Simulation summary

With DFT (PBEsol), we obtain for a two-dimensional crystal of Bi$_{3}$SbTe$_{6}$ (+3% biaxial strain in its plane) an electron effective mass m* of 0.08 m_0.
With DFT (PBE), we obtain for thortveitite-type In2Ge2O7 (C2/m) (+5.4% shear strain between [100] and [010]) an electron effective mass m* of 0.24 m_0.
With DFT (PBE), we obtain for Sr$_{2}$HfSnO$_{6}$ (P4/m) (+1.6% uniaxial strain along [100], other dimensions held) (remark: doubtful) an electron effective mass m* of 0.37 m_0.
Calculations on Ga$_{4}$AsP$_{3}$ (P$\bar{4}$3m) with DFT (PBE) yield an electron effective mass m* of 0.09 m_0.